Calculated properties

With r²SCAN, we obtain for the carbon interstitial (C_i) in W (Im-3m) (remark: not checked against measurements) a defect formation energy relative to the lowest-energy C site of 0.00 eV.

With PBEsol on rescaled r²SCAN geometries, we obtain for a suspended (100)-oriented film, 0.21 nm in thickness, of Cu3Al (Pmmn) (1 layer of atoms, conduction parallel to [010] at 300 K, indexed with lattice parameter b greater than a) (remark: not checked against measurements) a ballistic Landauer conductance per unit width at μ − E_F = -0.2 eV of 4.27 G₀/nm, a ballistic Landauer conductance per unit width at μ − E_F = -0.1 eV of 3.97 G₀/nm, a ballistic Landauer conductance per unit width at μ − E_F = +0.1 eV of 3.50 G₀/nm and a ballistic Landauer conductance per unit width at μ − E_F = +0.2 eV of 3.34 G₀/nm.

With RPBE on rescaled r²SCAN geometries, we obtain for a suspended (110)-oriented film, 0.67 nm in thickness, of Rh (Fm-3m) (5 layers of atoms, upper face decorated with ordered chlorine adatoms at an areal density of 9.8 nm⁻²) (remark: functionals differ widely on its moments) a maximum atomic magnetic moment of 0.35 Bohr magnetons, a minimum local magnetic moment (negative if antiparallel to the largest) of 0.00 Bohr magnetons and a summed site magnetic moments Σm_i per 6-atom cell of 0.85 Bohr magnetons.

With r²SCAN on HSE06 geometries, we obtain for the vacancy-tungsten pair (V_Zn–W_In) in InGaZnO4 (P2/m) (Ga and Zn ordered in rows, charge +2, spin 1/2, on the In site with 6 O at a mean 2.19 Å, about C1 symmetry, nucleus: In with 6 O at 2.13 to 2.29 Å, 3.27 Å from the atom with the most spin) (remark: not fully relaxed) a C_Q(¹¹⁵In) of 188 MHz and a ∫(ρ↑ − ρ↓) dV over the atom's Voronoi cell of -0.002 electrons.

Calculations on the gas-phase reaction Al(N(CH3)2)2I → Al(N(CH3)2)2 + I with ωB97M(2)//PBE0-D3(BJ) (remark: not checked against measurements) yield a ΔH_rxn at 298 K of 362.4 kJ mol⁻¹.

Calculations on the oxygen-nitrogen pair (O_C–N_C) in C (Fd-3m) (charge +1, atom: C with 1 O at 1.51 Å and 3 C at 1.51 to 1.54 Å, 1.5 Å from the defect) with HSE06 ΔSCF on r²SCAN geometries (remark: such values missed their lab check) yield a C 1s core-level shift relative to the perfect crystal of 2.90 eV.

Calculations on the etch step (*Si)SiHCl2 + HF(g) → *SiH + SiHCl2F(g) (HF breaking the last Si-Si back bond) on Si(111), with one H on each top Si atom (1.15 nm² cell) with r²SCAN+rVV10 yield a bond length d_Si–H in the product for the bond formed in the reaction of 1.50 Å.

With RPBE//rev-vdW-DF2, we obtain for the reaction CH2CH* → CH2C* + H* on Pt(111) (remark: not checked against measurements) a reaction energy with each species adsorbed separately of -0.14 eV.